1. In2S2Se [P-3m1, no. 164]: PBE+D3(BJ) mass density 4.610 g/cm^3, average nearest-neighbour interatomic distance 2.493 Å, lattice constant a 3.959 Å, c-axis length 9.891 Å, ⟨d⟩ from the In site to its 4 NNs 2.516 Å
2. Ba6GeN2Te [P-6m2]: MACE-MPA-0 (machine-learned potential) lowest zone-center optical phonon frequency (negative if imaginary) -43.98 cm^-1
3. TiFePtNi [Pmmm, no. 47]: r2SCAN+rVV10 (remark: doubtful) magnetic moment per atom 0.48 μ_B/atom
4. spinel MnRh2O4, strained +6.75% in shear between [001] and [110]: PBEsol magnetic moment per atom 0.00 μ_B/atom